{"compound": "scandium cobalt silicide ScCoSi", "space_group": "#62", "system": "-0.75% uniaxial deformation along [100]", "method": "MACE-MPA-0 (machine-learned potential)", "energy relative to the unstrained cell [meV/atom]": 0.455, "uniaxial stress, positive in tension [GPa]": -1.333}
{"compound": "MoWS3Se", "space_group": "#156", "system": "-1.5% uniaxial deformation along [0001]", "method": "PBE+D3(BJ)", "lattice constant a [Å]": 3.185, "lattice constant c [Å]": 12.07, "density [g/cm³]": 7.127, "mean distance to the nearest neighbour [Å]": 2.425, "shortest distance from S to its first shell of neighbours [Å]": 2.404, "longest distance from S to its first shell of neighbours [Å]": 2.406}
{"compound": "fluorite MgF2", "space_group": "Fm-3m", "method": "GGA-PBE", "calculated smallest direct gap [eV]": 6.843, "lab value": "MgF2 (P42/mnm): band gap = 12.0 eV"}
{"compound": "manganese telluride MnTe", "space_group": "#225", "method": "GGA-PBE", "remark": "not the ground state", "net moment [μB/atom]": 2.10}